Simulation summary

Formula & Case & Method & Si-O Wiberg bond order (bond to the leaving group) & Intrinsic atomic orbital charge on the central Si [e] & Intrinsic atomic orbital charge on the leaving O [e] \\
\hline
third intermediate in the aqueous cleavage of the Si-O bond of SiF3-OZr(OH)3 (a cluster model of a silicate of Zr) by F⁻ & 3 further explicit waters, etchant at 1 mol/L, associative path; at this point: adduct & ωB97M-V/SMD//B3LYP-D4 & 0.46 & 1.97 & -0.83 \\
second transition state in the aqueous cleavage of the Si-O bond of SiF3-OAl(OH)3⁻ (a cluster model of a silicate of Al) by HF with H3O⁺ & 3 further explicit waters, etchant at 1 mol/L, its parts already together, associative path; at this point: H transfer & ωB97M-V/SMD//B3LYP-D4 & 0.62 & 2.06 & -0.94 \\